With optPBE-vdW, we obtain for Nb₂Cu (P6₃/mmc, #194) a density of states within about 0.2 eV of the Fermi energy of 0.942 states/eV per atom.
Calculations on HfPtSe₃Te (Cm, #8) (pressurized to 1.5 GPa) with vdW-DF-C09 yield a density of states within about 0.2 eV of the Fermi energy of 0.241 states/eV per atom.